* INT1 for aqueous HF2⁻/NH4⁺-mediated Si–Ge cleavage in SiH(GeH3)(OH)–GeH3 (SiGe cluster model), 3 further explicit waters, etchant at 1 mol/L, its parts already together, associative path; at this point: adduct: B3LYP-D4/C-PCM Si(central)–Ge(leaving) bond length 2.560 Å, new Si–F bond length 1.788 Å, ∠(new bond, bond to LG) 176 °
* first transition state in the aqueous oxidation of the Si-Ge bond of Si(GeH3)(OH)F-GeH3 (a cluster model of SiGe) by peracetic acid, 3 further explicit waters, etchant at 1 mol/L, multistep oxidation; at this point: Si-O forms and H transfer: B3LYP-D4/C-PCM Si(central)–Ge(leaving) bond length 2.398 Å, abs(ν_imag) 169 cm⁻¹, Si-O distance (forming bond) 2.194 Å, entering group–reaction centre–leaving group angle 86 °
* second transition state for Si–Ge bond cleavage in the SiGe cluster model SiH(GeH3)(OH)-GeH3 by HF and H3O⁺ in aqueous solution, 3 further explicit waters, etchant at 1 mol/L, its parts already together, associative path; at this point: Si-Ge breaks and 2 H transfers: B3LYP-D4/C-PCM Si(central)–Ge(leaving) bond length 3.034 Å, abs(ν_imag) 101 cm⁻¹
* INT1 for aqueous HF2⁻/NH4⁺-mediated Si–Ge cleavage in SiH(OH)2–GeH3 (SiGe cluster model), 3 further explicit waters, etchant at 1 mol/L, its parts already together, associative path; at this point: adduct: B3LYP-D4/C-PCM Si(central)–Ge(leaving) bond length 2.407 Å, new Si–F bond length 1.795 Å, ∠(new bond, bond to LG) 90 °
* first intermediate of Si–Ge bond scission in Si(GeH3)(OH)2-GeH3 (SiGe cluster model) by aqueous HF2⁻, 2 further explicit waters, etchant at 1 mol/L, associative path; at this point: adduct: B3LYP-D4/C-PCM Si(central)–Ge(leaving) bond length 2.403 Å, new Si–F bond length 1.795 Å, ∠(new bond, bond to LG) 87 °
* third TS in the aqueous hydrolytic cleavage of the Si-Ge bond of SiH(OH)2-GeH3 (a cluster model of SiGe) with NH3 as helper, 3 further explicit waters, etchant at 1 mol/L, associative path; at this point: H transfer: B3LYP-D4/C-PCM Si(central)–Ge(leaving) bond length 4.192 Å, abs(ν_imag) 1380 cm⁻¹
* first TS of HF2⁻ cleaving the Si–Ge bond of SiH(GeH3)2–GeH3, a SiGe cluster, with NH4⁺ present, in aqueous solution, 3 further explicit waters, etchant at 1 mol/L, its parts already together, associative path; at this point: Si-F forms and 2 H transfers: B3LYP-D4/C-PCM Si(central)–Ge(leaving) bond length 2.490 Å, abs(ν_imag) 80 cm⁻¹, Si-F distance (forming bond) 2.025 Å, entering group–reaction centre–leaving group angle 176 °